First-principles data

* gas-phase reaction Ta(NtBu)(NEt2)3 + HF → Ta(NtBu)F(NEt2)2 + HNEt2: ωB97M-V//PBE0-D3(BJ) (remark: not checked against measurements; the reactants first form a complex; the barrier from the reactants' complex may be much higher) one-step enthalpic barrier at 298 K, measured from the isolated reactants -33.3 kJ/mol, apparent Gibbs free energy barrier of the single step at 298 K and 1 bar, relative to infinitely separated reactants 14 kJ/mol, apparent Gibbs free energy barrier of the single step at 500 K and 1 bar, relative to infinitely separated reactants 46 kJ/mol, apparent Gibbs free energy barrier of the single step at 700 K and 1 bar, relative to infinitely separated reactants 78 kJ/mol
* Ta(NMe2)5 adsorbed on bare α-Al2O3(0001), coverage 0.73 per nm², intact: r2SCAN+rVV10 (remark: partly dissociated, with a bond stretched by over 18%; at best metastable, as a reacted form is lower in r2SCAN+rVV10) net Bader charge of the adsorbate 0.03 e, change in vacuum level on adsorption -1.19 eV
* α-quartz SiO2(0001) with a geminal silanol density of 9.7 nm⁻², intact adsorbed HfCl4, coverage 0.70 × 10¹⁴ cm⁻²: r2SCAN on r2SCAN+rVV10 geometries change in vacuum level on adsorption (after minus before) 0.77 eV
* Li2PtGa (F-43m), at the r2SCAN equilibrium geometry: PBEsol G/A (ballistic) across (001) 0.903 ×10¹⁵ S/m², G/A (ballistic) across (110) 0.856 ×10¹⁵ S/m², G/A (ballistic) across (111) 0.850 ×10¹⁵ S/m²
* gaseous COBr2⁻, doublet, anion of: carbonyl bromide: ωB97X-D3(BJ) stockholder (Hirshfeld) charge on C 0.05 e, stockholder (Hirshfeld) charge on O -0.20 e, charge on each bromine atom by Hirshfeld partitioning -0.43 e, unpaired spin population on carbon from Hirshfeld analysis 0.27, unpaired spin population on oxygen from Hirshfeld analysis -0.04, Hirshfeld atomic spin population of each Br 0.38
* low-density a-InGaZnO4 model with ρ = 4.75 g·cm⁻³, Zn atom (neighbours O at 1.88, 1.91 and 1.96 Å; H at 1.57 Å; nearest metal Ga at 2.86 Å; 1.57 Å from the defect) at interstitial H (charge 0; as H on metal; nearest metals Zn at 1.6 Å, Ga at 3.5 Å, Ga at 4.1 Å, Ga at 4.2 Å and In at 4.4 Å): HSE06 on r2SCAN geometries (remark: a learned potential made the glass; this form is never the stable one in HSE06) s-projected atomic spin population (PAW sphere) -0.014 electrons, p-orbital spin population in the atom's PAW sphere 0.031 electrons, spin-up minus spin-down d occupation in the atom's PAW sphere 0.136 electrons
* bare (0001) face of ruthenium, reaction HfCp(NMe2)3 → C11H22HfN3* + H* (by C-H scission; HfCp(NMe2)3 = (cyclopentadienyl)tris(dimethylamido)hafnium) at a full inhibitor layer of (dimethylamino)trimethylsilane (bound by SiMe3(NMe2) → SiC5H14N* + ½ H2; 1.9 per nm²), less one molecule per cell,, slab cell with a surface area of 1.57 nm²: optB88-vdW//r2SCAN+rVV10 (remark: not checked against measurements) ΔE‡ relative to the separated reactants -1.35 eV, surface reaction barrier starting from the adsorbed state 0.51 eV, change in transition-state energy due to the inhibitor (inhibited − uninhibited, most favorable site on each) 0.82 eV, reaction energy to the adsorbed products, relative to the separated reactants -2.18 eV
* initially bare AlN(10-10) with 2.2 N per nm² removed and 3 Cl put in place of each, reaction N(surface) + 3 HCl(g) → 3 Cl(surface) + NH3(g), A = 0.93 nm² per surface cell: HSE06//r2SCAN+rVV10 (remark: not checked against measurements) mean energy change of the reaction on going from zero to this coverage -4.62 eV, incremental reaction energy, averaged from 1.1 per nm² up to this coverage -4.24 eV
* gas-phase negative ion formation via e⁻ + CH3Cl → CH3 + Cl⁻: B2GP-PLYP-D3(BJ)//ωB97X-D3(BJ) (remark: not checked against measurements) thermochemical threshold Eth(0 K) -0.07 eV
* CHCHO on the (111) surface of molybdenum: rev-vdW-DF2 (remark: this method missed its lab check) ΔEf (vs. CH4(g), H2O(g), H2(g)) 0.95 eV
* amorphous In-Ga-Zn-O (In:Ga:Zn = 4:2:3), O atom (neighbours In at 2.10 Å (which has 5 O), In at 2.15 Å (5 O), In at 2.21 Å (5 O), In at 2.52 Å (6 O); 2.56 Å from the defect) at an O vacancy (charge 0; the missing O was bonded to 3 In; nearest metals In at 1.5 Å, In at 2.1 Å, In at 2.5 Å, Zn at 2.8 Å and Zn at 3.3 Å): LAK ΔSCF on r2SCAN geometries (remark: not checked against measurements; a learned potential made the glass) O 1s BE shift vs. mean O BE of the defect-free film -0.75 eV
* monoclinic (P21/c) HfO2 with Y on 6.25% of the cation sites and F on 3.12% of the anion sites, stress-free, one quasi-random Hf30Y2O62F2 cell: LDA (remark: not checked against measurements) orientationally averaged ε∞ 4.87
* a shorted capacitor of tetragonal (P4mm) BaTiO3 (001) between RuO2-ended SrRuO3(001) electrodes, 17 cation planes thick, ending in BaO, cubic perovskite SrRuO3 strained to fit the film, abrupt single-domain model, with Ca in place of all the outermost cations at its top interface, polarized toward the top interface: PBEsol on r2SCAN+rVV10 geometries (remark: not checked against measurements; sensitive to spin; a band edge may be pinned at the Fermi level; sensitive to spin in the reference capacitor) Φn(top interface) − Φn(stoichiometric top interface) 0.06 eV
* gas-phase reaction Bi(iBu)3 → Bi(iBu)2 + iBu: a collision-limit estimate on PBE0-D3(BJ) (remark: not checked against measurements) log₁₀ of the upper-bound high-pressure-limit rate coefficient in s⁻¹ at 200 °C -1.3, log₁₀ of the upper-bound high-pressure-limit rate coefficient in s⁻¹ at 300 °C 2.5, log₁₀ of the upper-bound high-pressure-limit rate coefficient in s⁻¹ at 400 °C 5.3
* the (21-31) twin boundary in WC-type WC: PBEsol + SOC + Landauer transport (remark: the same calculation in r2SCAN missed its lab check on pure metals' clean boundaries) RA 10.5 fΩ m², average probability of electron reflection 74.4 %, Landauer conductance per unit area 0.07068 ×10¹⁵ S/m²
* gaseous GeMe3(O2CH), name: (formato)trimethylgermane: ωB97M-V without VV10//ωB97X-D3(BJ) (remark: not checked against measurements) mean static electronic polarisability 12.8 Å^3
* single Hf atom on unsupported monolayer hexagonal BN with a six-atom ring hole passivated by 6 H, one per rim atom, transition state for permeation through the layer: r2SCAN+rVV10 distance from the sheet's mid-plane 0.57 Å, Bader charge on the Hf atom 1.14 e, Hirshfeld atomic spin moment, Hf 1.37 Bohr magnetons, net magnetic moment (spin) 2 Bohr magnetons, nearest-neighbor Hf–H distance 1.96 Å, nearest-neighbor Hf–N distance 2.30 Å
* RuAl (Pm-3m), free-standing 0.63 nm thick (110) film, 3 atomic layers, with 7.9 Cl atoms/nm² adsorbed in an ordered layer on the top face: RPBE on rescaled r2SCAN geometries (remark: functionals differ widely on its moments) maximum magnetic moment per atomic site 0.00 Bohr magnetons
* Hf in place of Al at the 180° domain wall on (10-10) in wurtzite AlN, the zigzag inversion boundary IDB*, charge +1, one defect per 93 Å² of wall: PBEsol on r2SCAN+rVV10 geometries (remark: not checked against measurements; uncorrected for its images' field, which can attract the wall) defect–wall interaction energy, with attraction counted as positive 0.035 eV, absolute energy difference between the two domains 0.000 eV
* gaseous TiOBr⁻, triplet, anion of: bromooxotitanium: r2SCAN-D4//ωB97X-D3(BJ) (remark: the singlet is spin-contaminated, so the true gap is probably about twice this) ΔE_elec(singlet − triplet) 0.22 eV
* the aqueous equilibrium [Sc(H2O)7]³⁺ + C2H4O7P2⁴⁻ ⇌ [Sc(C2H5O7P2)(OH)(H2O)3]⁻ + 3 H2O, ligand, in any protonation state: 1-hydroxyethane-1,1-diphosphonate: ωB97M-V/SMD//B3LYP-D4 with 12 explicit outer waters (remark: this method missed its lab check; the method's mean absolute error on like measurements is 1.8 log units) log10 K_assoc at T = 25 °C 22.3, ΔrG° at 25 °C -127.4 kJ/mol
* CCCHCCHO(ads) → CCCHCCO(ads) + H(ads) on the Cu(111) surface: rev-vdW-DF2 (remark: this method missed its lab check) ETS − EIS, with the adsorbed reactant as initial state 1.01 eV
* a-SiBCN containing 8 at.% H (Si28B24N54C8H10 cell), reaction Si-N + NH3 → Si-NH2 + H-N of one molecule with one Si-N bond, one typical 1.67 Å Si–N bond, bonded neighbours: 3 N and 1 C for the target Si, 3 Si for the outgoing N, whose back-bonds lie at 124° and 140° to the bond: r2SCAN+rVV10 (remark: barely checked against measurements; the glass is a bond-switching model; other bonds change too; this glass's gap and easiest reactions may be those of defects; probably about 0.2 eV too low, to judge by coupled cluster on molecules; the attacked bond doesn't fully break) transition-state energy relative to the gas-phase molecule and pristine glass 4.15 eV, activation energy relative to the molecule's lowest-energy state next to the bond 1.45 eV
* β-ZrF4(100), reaction Zr* + F* + Hhfac(g) → Zr(hfac)* + HF(g) at a top Zr atom (originally bonded to 6 F), 1.54 nm² cell: RPBE//r2SCAN+rVV10 (remark: not checked against measurements) ΔE of ligand uptake 0.62 eV
* single-layer NbOCl2 with the NbOI2-type structure, relaxed from an initially polar configuration at a biaxial strain of +4%: PBEsol with spin-orbit coupling (remark: not checked against measurements) valence band maximum relative to the vacuum above (at X) -5.798 eV, conduction band minimum at Y relative to the top vacuum level -4.784 eV
* Ga dangling bond (two As and one O neighbours) near the interface of Al2O3 on Ga-terminated GaAs(001), 0.8 Å into the GaAs from interface 1, the upper cation-terminated (001) face of GaAs against Al2O3, total charge 0, reaction: Ga-H → bare Ga + H in a nearby bond: RPBE + transition-state theory with a kT/h prefactor (remark: one path at one site in one model; the bonds that change differ from those named; a higher saddle may be missing; not checked against measurements) order of magnitude, log10(k/s⁻¹), of the forward rate with zero-point vibrational energy correction at 125 °C -11.7, order of magnitude, log10(k/s⁻¹), of the forward rate with zero-point vibrational energy correction at 400 °C -1.4, base-10 logarithm of the reverse rate constant (s⁻¹) including zero-point energy at 125 °C 5.3, base-10 logarithm of the reverse rate constant (s⁻¹) including zero-point energy at 400 °C 8.6
* amorphous In-Ga-Zn-O (In:Ga:Zn = 2:1:3), O atom (bonded to 4 In; 3.79 Å from the defect) at an O vacancy holding one H (charge +1; as H on metal; the missing O was bonded to 2 In and 1 Zn; nearest metals Zn at 1.8 Å, In at 2.0 Å, In at 2.3 Å, In at 3.3 Å and Zn at 3.5 Å): r2SCAN (remark: not checked against measurements; a learned potential made the glass; without the cell's charged background, about 0.2 eV higher per unit of positive charge; with the core hole its sign may differ) ΔEB(O 1s, initial state) with respect to the pristine-film O average 0.04 eV, defect-induced initial-state shift in the O 1s binding energy of the same atom -0.02 eV
* gaseous W(SiMe3)F5⁻, doublet, anion of: pentafluoro(trimethylsilyl)tungsten: ωB97X-D3(BJ) lowest Hirshfeld spin population (Nα − Nβ) on one F atom 0.00, highest Hirshfeld spin population among the fluorine atoms 0.07
* wurtzite-structure ZnO with an overall cation-site Mg fraction of 50% and the dopants placed only in every other basal plane, σ = 0, Zn24Mg24O48 supercell, monodomain: HSE06 (remark: not checked against measurements) piezoelectric stress coefficient e33 1.42 C/m2, piezoelectric stress coefficient e31 -0.57 C/m2, piezoelectric stress coefficient e15 -0.42 C/m2, thin-film piezoelectric stress constant e31,f (clamped) -1.32 C/m2
* CH3CO adsorbed on the Co/Si-terminated CoSi2(110) surface: rev-vdW-DF2 minimum adsorbate–surface C–Si distance 1.86 Å, minimum adsorbate–surface O–Si distance 1.78 Å, internal C-H bond length of the adsorbate 1.10 Å, C-C bond length of the adsorbed species 1.49 Å, internal C-O bond length of the adsorbate 1.31 Å
* Rh(111) surface, no adsorbates or surface termination groups, reaction OMe* + H* → MeOH (ligand's removal by adsorbed hydrogen; following MeOH → OMe* + H*), lateral cell area of 0.99 nm²: transition-state theory on rev-vdW-DF2//r2SCAN+rVV10 (remark: not checked against measurements; its electronic state is in doubt; r2SCAN+rVV10's magnetism here may be an artefact) log10[k(100 °C)/s⁻¹] 1.4, log10[k(200 °C)/s⁻¹] 3.9, log10[k(300 °C)/s⁻¹] 5.6, log10[k(400 °C)/s⁻¹] 6.8
* Pt(MeCp)Me3 adsorbed on hydroxylated monoclinic ZrO2(-111), with 4.5 bridging OH per nm², molecular adsorption, coverage 0.75 nm⁻²: HSE06-D3//r2SCAN+rVV10 (remark: not checked against measurements) binding energy to the surface (negative if bound) -1.10 eV